First-principles data

| Formula | Symmetry | Case | Functional | Remark | Result |
|---|---|---|---|---|---|
| molybdenum mononitride(11-20) surface | #194 | 7.1 Å thin film | DFT-LDA | doubtful: it includes the strain energy of another functional's geometry | specific surface energy 3.03 J/m2 |
| Ga3AlN2P2 | #35 | - | DFT-LDA | - | elastic-constant Debye temperature T_D 521.0 K |